Computed values

| Compound | Space group | System | Theory | Remark | Result |
|---|---|---|---|---|---|
| Sb₄Se₃Te₃ | P1̄ | neutral vacancy on the Sb sublattice (next to 2 Se and 4 Te), 30-atom cell, μ_i = μ_i(pure element) | PBE+D4 | doubtful: it includes the strain energy of another functional's geometry | formation energy 1.9 eV |
| NaLiH4O2Cl2 | Cmcm | - | GGA-PBE | - | mean electron effective mass 0.47 m_e |
| Li3GaAl2O6 | C2/m | (100) surface, 13.0 Å film | revPBE | doubtful: it includes the strain energy of another functional's geometry | surface energy 1.9 J/m2 |
| PbSSnTe | R3m | (112̄0) surface plane, 4.3 Å thick film | PET-OMAD-S (machine-learned potential) | - | surface energy 0.2 J/m2 |